Task: estimate the r²SCAN result for CsF4Tl3 (No. 6).
Answer: mean atomic volume 23.9 A^3/atom

Q: What does GGA-PBE give for Be2Re3Si4 (No. 70)?
A: The mean atomic volume is 12.3 A^3/atom.